Simulation summary

monoclinic HfO2 (#14), Sr-H pair (Sr_Hf–H_i), net spin 1 μB at charge 0 and 0 μB at charge -1 / HSE06 hybrid DFT (remark: one charge is never the lowest (negative U); the host also self-traps holes; such energies were too low in their lab check) / vertical absorption energy for exciting a valence band electron to the defect at charge 0: 2.58 eV
beta-Si3N4, interstitial C, net spin 1 μB at charge +1 and 2 μB at charge 0, in a metastable form at charge 0 / HSE06 hybrid DFT (remark: such energies were too low in their lab check) / E_abs for electron photoemission to the conduction band from q = 0 (vertical): 4.19 eV / vertical emission energy for radiative hole capture at charge state 0: 1.58 eV